crystal, theory, remark, adatom-surface atom exchange rate per path at 25 °C [s⁻¹], adatom-surface atom exchange rate per path at 100 °C [s⁻¹], adatom-surface atom exchange rate per path at 250 °C [s⁻¹], adatom-surface atom exchange rate per path at 400 °C [s⁻¹]
isolated Ni adatom on W(100), transition-state theory on RPBE with r²SCAN+rVV10's prefactor, "the same calculation in r2SCAN+rVV10 missed its lab check on barriers; the prefactor is assumed, and may be tenfold off", 4.3e-12, 2.9e-07, 0.089, 99
single copper adatom on copper (111) with molybdenum on a quarter of the top-layer lattice sites, transition-state theory on r²SCAN+rVV10 with PBEsol's prefactor, "not checked against measurements; the added element's arrangement is assumed; the prefactor is assumed, and may be tenfold off", 910, 72000, 1e+07, 1.6e+08
single ruthenium adatom on ruthenium (0001) with magnesium on a quarter of the top-layer lattice sites, transition-state theory on r²SCAN+rVV10 with PBEsol's prefactor, "not checked against measurements; the slab's magnetism may be an artefact; the added element's arrangement is assumed; the prefactor is assumed, and may be tenfold off", 1.4e-26, 7.6e-19, 5e-10, 3.8e-05
single Ru adatom on the Ta_0.75Pt_0.25 top layer of Ta(110), transition-state theory on PBEsol with r²SCAN+rVV10's prefactor, "not checked against measurements; the added element's arrangement is assumed; the prefactor is assumed, and may be tenfold off", 0.0016, 1.8, 5400, 450000
single Cu adatom on the Co_0.75Bi_0.25 top layer of Co(0001), transition-state theory on r²SCAN+rVV10 with RPBE's prefactor, "not checked against measurements; the adatom is metastable, as it's lower once it enters or rearranges the surface; the added element's arrangement is assumed; the prefactor is assumed, and may be tenfold off", 6.4, 1300, 560000, 1.6e+07
single Rh adatom on a pseudomorphic Co bilayer on Rh(111), transition-state theory on RPBE, "not checked against measurements; it's partly embedded in the top layer; the added element's arrangement is assumed; the prefactor is assumed, and may be tenfold off", 250, 38000, 1.3e+07, 3.5e+08
single Ru adatom on the Mo_0.75Au_0.25 top layer of Mo(110), transition-state theory on RPBE with r²SCAN+rVV10's prefactor, "not checked against measurements; the added element's arrangement is assumed; the prefactor is assumed, and may be tenfold off", 5.0, 1100, 490000, 1.5e+07
a single Ag adatom on Ag(100), transition-state theory on RPBE with r²SCAN+rVV10's prefactor, "the same calculation in r2SCAN+rVV10 missed its lab check on barriers; the prefactor is assumed, and may be tenfold off", 2600, 170000, 1.9e+07, 2.6e+08